Calculated properties

TM gives Cs4Sn2Br3ClI4 (C2/m) (remark: doubtful: it includes the strain energy of another functional's geometry) an energy relative to the composition-weighted average of Cs2SnCl2I2 and Cs2SnBr2I2 in their I4/mmm forms of 0.825 meV atom⁻¹.